Computed values

Task: estimate the PET-OMat-S (machine-learned potential) result for monoclinic K3Rh3TeSe5 in Cm, No. 8.
Answer: shear modulus (Hill average) 24.64 GPa, Young's modulus (Hill average) 62.98 GPa, highest zone-centre vibration of the computed cell 218.2 cm⁻¹, energy of mixing from KRhSe2 and KRhTe2 in the R-3m structure 11.45 meV/atom, Poisson's ratio (Hill average) 0.278 and longitudinal speed of sound in a polycrystal 3.851 km/s

Task: estimate the DFT (PBEsol) result for cubic V6PtSi in Pm-3, No. 200.
Answer: shear modulus (Hill average) 109.0 GPa, Young's modulus (Hill average) 281.6 GPa, elastic constant C11 392.4 GPa, elastic constant C12 141.4 GPa, elastic constant C44 99.22 GPa and Poisson's ratio (Hill average) 0.291

Task: estimate the PET-MAD-S 1.6 (machine-learned potential) result for monoclinic ordered Ga0.5Al0.5BAs2 in Cm, No. 8.
Answer: shear modulus (Hill average) 69.27 GPa, Young's modulus (Hill average) 166.5 GPa, Poisson's ratio (Hill average) 0.202, Vickers hardness (empirical estimate) 10.46 GPa, longitudinal speed of sound in a polycrystal 6.181 km/s and transverse speed of sound in a polycrystal 3.779 km/s

Task: estimate the PET-OMat-S (machine-learned potential) result for tetragonal ordered Sn0.5Ge0.5Te2 in P-42c, No. 112.
Answer: shear modulus (Hill average) 10.49 GPa, Young's modulus (Hill average) 25.54 GPa, elastic constant C11 24.50 GPa, elastic constant C12 3.74 GPa, elastic constant C13 13.91 GPa and elastic constant C33 31.55 GPa

Q: What does PET-MAD-S 1.6 (machine-learned potential) give for rhombohedral Rb5CuSbAs in R3m, No. 160?
A: The shear modulus (Hill average) is 7.77 GPa, the Young's modulus (Hill average) is 20.19 GPa, the elastic constant C11 is 31.22 GPa, the elastic constant C12 is 14.01 GPa, the elastic constant C13 is 5.24 GPa and the elastic constant C33 is 39.76 GPa.

Q: What does r2SCAN meta-GGA give for monoclinic CsBe2Cl5 in C2, No. 5?
A: The shear modulus (Hill average) is 9.42 GPa, the Young's modulus (Hill average) is 23.01 GPa, the Poisson's ratio (Hill average) is 0.221, the longitudinal speed of sound in a polycrystal is 3.150 km/s, the transverse speed of sound in a polycrystal is 1.885 km/s and the elastic Debye temperature is 210.5 K.

Q: What does DFT (PBEsol) give for monoclinic NaAgTl2S2Se2 in C2, No. 5?
A: The shear modulus (Hill average) is 9.74 GPa, the Young's modulus (Hill average) is 26.90 GPa, the highest zone-centre vibration of the computed cell is 269.7 cm⁻¹, the Poisson's ratio (Hill average) is 0.381, the longitudinal speed of sound in a polycrystal is 2.983 km/s and the transverse speed of sound in a polycrystal is 1.310 km/s.

Q: What does MACE-MPA-0 (machine-learned potential) give for orthorhombic ScMnFe2Co2 in Imm2, No. 44?
A: The shear modulus (Hill average) is 57.03 GPa, the Young's modulus (Hill average) is 148.4 GPa, the highest zone-centre vibration of the computed cell is 291.6 cm⁻¹, the energy of mixing from ScMnFe4 and ScMnCo4 in the F-43m structure is -10.04 meV/atom, the Poisson's ratio (Hill average) is 0.301 and the longitudinal speed of sound in a polycrystal is 5.424 km/s.

Q: What does SevenNet-0+D3(BJ) (machine-learned potential) give for SnSiO4 in C2221?
A: The shear modulus (Hill average) is 15.74 GPa, the Young's modulus (Hill average) is 34.08 GPa, the Poisson's ratio (Hill average) is 0.083, the longitudinal speed of sound in a polycrystal is 3.042 km/s, the transverse speed of sound in a polycrystal is 2.052 km/s and the elastic Debye temperature is 266.8 K.

Q: What does PET-OMat-S (machine-learned potential) give for tetragonal VNi6Sn in P4/mmm, No. 123?
A: The shear modulus (Hill average) is 79.96 GPa, the Young's modulus (Hill average) is 208.9 GPa, the elastic constant C11 is 260.9 GPa, the elastic constant C12 is 140.1 GPa, the elastic constant C13 is 142.3 GPa and the elastic constant C33 is 249.1 GPa.

Task: estimate the DFT (PBEsol) result for rhombohedral Al2O3 in R-3, No. 148.
Answer: shear modulus (Hill average) 132.0 GPa, Young's modulus (Hill average) 324.2 GPa, elastic constant C11 461.6 GPa, elastic constant C12 128.0 GPa and elastic constant C13 75.68 GPa
As measured, Al2O3 (phase not stated) has a Young's modulus of 380 GPa (fiber). As measured, Al2O3 (α (corundum), R-3c) has a shear modulus of 162 GPa (ceramic, 99.9% pure).

Q: What does PET-OMat-S (machine-learned potential) give for TiNbNi2Zn2 in P-3m1?
A: The shear modulus (Hill average) is 60.62 GPa, the Young's modulus (Hill average) is 160.1 GPa, the elastic constant C11 is 254.8 GPa, the elastic constant C12 is 106.7 GPa, the elastic constant C13 is 90.64 GPa and the elastic constant C33 is 254.2 GPa.